DFT results

1. Ti₆In₂O(401) surface in #12: r²SCAN vacuum work function 4.01 eV
2. A15 V3Ir in Pm-3n, (210) surface: r²SCAN surface formation energy 3.20 J/m²